{"formula": "PbSb₂Te₄", "sg": "R3̄m", "case": "isolated sheet, 1L", "xc": "DFT-LDA", "formation energy [eV per atom]": -0.1}